Computed values

Calculations on Ga4In3AlSb8 (Cm) with MACE-MPA-0 (machine-learned potential) yield an E_form of -0.1 eV per atom.